DFT results

Calculations on the first-order saddle point on the gas-phase potential energy surface for CH3CH2OH + Si(OCH3)(OSiH3)3 → Si(OH)(OSiH3)3 + CH3CH2OCH3 (singlet path; second reactant: a molecular model of a methoxy group; surface modeled: silica) with ωB97X-D3(BJ) yield a d(C–O) of the forming bond of 2.09 Å and a BO_Mayer(C–O) of the forming bond of 0.37.

Calculations on gaseous HCOF⁺ (doublet, cation of: formyl fluoride) with ωB97X-D3(BJ) yield a distance between the carbon and oxygen atoms of 1.241 Å, a distance between the carbon and hydrogen atoms of 1.108 Å, a distance between the carbon and fluorine atoms of 1.252 Å, an angle F-C-H of 121 deg, an angle F-C-O of 121 deg and an angle H-C-O of 117 deg.

Calculations on gaseous HNCO⁺ (doublet, cation of: isocyanic acid) with ωB97X-D3(BJ) yield a distance between the carbon and oxygen atoms of 1.131 Å, a distance between the carbon and nitrogen atoms of 1.274 Å and a distance between the nitrogen and hydrogen atoms of 1.033 Å.

With ωB97X-D3(BJ), we obtain for the complex between the products Si(OH)(OSiH3)3 and CH3OC(CH3)O of the gas-phase reaction of CH3C(O)OH with Si(OCH3)(OSiH3)3 (singlet; second reactant: a molecular model of a methoxy group; surface modeled: silica) a distance between the C and O atoms that become bonded in the reaction of 1.44 Å and a MBO of the C–O bond that forms in the reaction of 0.88.

Calculations on gaseous COCl2⁻ (doublet, anion of: carbonyl chloride) with ωB97X-D3(BJ) yield a distance between the carbon and oxygen atoms of 1.156 Å, a centre-to-ligand C–Cl distance of 2.161 Å, an angle Cl-C-Cl of 112 deg and an angle Cl-C-O of 118 deg.

With ωB97X-D3(BJ), we obtain for gaseous HCOF (name: formyl fluoride) a distance between the carbon and oxygen atoms of 1.177 Å, a distance between the carbon and hydrogen atoms of 1.097 Å, a distance between the carbon and fluorine atoms of 1.344 Å, an angle F-C-H of 109 deg, an angle F-C-O of 123 deg and an angle H-C-O of 128 deg.

Calculations on the product complex of the gas-phase reaction CH3CH2OH + Si(OCH3)(OSiH3)3 → Si(OH)(OSiH3)3 + CH3CH2OCH3 (singlet; second reactant: a molecular model of a methoxy group; surface modeled: silica) with ωB97X-D3(BJ) yield a distance between the C and O atoms that become bonded in the reaction of 1.42 Å and a MBO of the C–O bond that forms in the reaction of 0.91.

With PBE0-D3(BJ), we obtain for gaseous CF3CHO a C-O internuclear distance of 1.19 Å, a C-H internuclear distance of 1.11 Å, a C-C distance of 1.54 Å, a smallest C-F internuclear separation of 1.320 Å and a longest bonded C-F distance of 1.34 Å.